Task: estimate the HSE06 ΔSCF on r2SCAN+rVV10 geometries result for a surface Ga atom (bonded to 3 O, and to F of the adsorbate; 0.2 Å below the adsorbate-free surface's top heavy atom; one of 2 alike) beside reacted MoF6 (split into F4Mo (on Ga and O) and 2 × F (on Ga)) on bare β-Ga2O3(010) (coverage 0.73 per nm²) (remark: its lab check passed, but had no case like this; the surface is metastable, as it has a lower form; other products may be lower).
Answer: ΔBE(Ga 2p3/2) vs. the substrate peak 0.26 eV

Q: What does PBEsol ΔSCF on r2SCAN+rVV10 geometries give for a surface Ga atom (bonded to 3 N, and to I of the adsorbate; level with the adsorbate-free surface's top heavy atom) beside reacted SiH2I2 (split into H2ISi (on Ga and N) and I (on Ga)) on bare (10$\bar{1}$0) face of GaN (coverage 1.01 × 10¹⁴ cm⁻²) (remark: its lab check passed, but had no case like this; other products may be lower)?
A: The ΔBE(Ga 2p3/2) vs. the substrate peak is 0.85 eV.